DFT results

According to transition-state theory on ωB97M-V//r2SCAN+rVV10 (no better than guessing on published processes), the initial uptake of HfCl4 after the inhibitor acetylacetone (enol) (100 Pa; a layer with a one-molecule gap in each cell wherever it stays) on amorphous Si3N4 with 4.3 NH2 and 4.3 NH per nm² versus amorphous SiO2 with 4.1 OH per nm² (precursor at 10 Pa) (remark: r2SCAN+rVV10 missed its lab check on sticking probabilities; first steps on ideal surfaces, not a film's selectivity; one patch of a glass that a learned potential made; the slab has a lower form; this approach missed its lab check on selectivity; uptake on Si3N4 may be too high) has a log10 of the relative uptake rate, Si$_3$N$_4$ vs. SiO$_2$, at 150 °C of 0.0, a log10 of the relative uptake rate, Si$_3$N$_4$ vs. SiO$_2$, at 250 °C of 0.0 and a log10 of the relative uptake rate, Si$_3$N$_4$ vs. SiO$_2$, at 350 °C of 0.0.